DFT (r2SCAN) gives PdTiF<sub>8</sub> (C2, no. 5) (species: F2) a mean energy to give off all its F2 of 5.95 eV per molecule and a mass that it can give off as F2 of 49.6 %.